r2SCAN meta-GGA predicts that Ag₂ZnSiTe₄ in I4̄ has a mean electron effective mass of 0.11 electron masses.
r2SCAN meta-GGA gives Ag₃NO₃Se in R3c (under uniaxial strain of +1.5% in the [11̄00] direction) a mean transverse strain of -0.618 %.
r2SCAN meta-GGA gives EuPtAl₂ in R3̄m a theoretical band gap of 0.00 eV.
DFT (PBEsol) gives RuBi6O12 in R-3 a net magnetic moment of 0.09 μB per atom.
MEAM (force field) gives FeCo₄Ni₈ in C2/m (remark: without LO-TO splitting) a highest zone-center phonon frequency of 311 cm⁻¹.
optB86b-vdW predicts that HgTe in P63/mmc (at 1 GPa) has a density of states within about 0.2 eV of the Fermi level of 0.547 states/eV per atom.
HSE06 hybrid DFT predicts that BaPbTe₂ in P4/mmm has a theoretical band gap of 1.63 eV.
DFT (PBEsol) predicts that PtCu₃ in P4/nmm ((001) plane strained biaxially by +2.4%) has a volume of 12.4 Å³ per atom.
optB88-vdW predicts that CaGeTe2 in P4/mmm (remark: doubtful: it includes the strain energy of another functional's geometry) has a formation energy of -0.89 eV per atom.
MS0 predicts that Pb₂SnSiSb₄ in I4̄ has a volume of 27.4 Å³ per atom.
HSE06 hybrid DFT gives Cd₄Mg₃S₂Se₅ in R3m ((112̄0) plane strained biaxially by +1.2%) a volume of 21.4 Å³ per atom.
TM predicts that MnBO₃ in R3̄c has a volume of 9.0 Å³ per atom.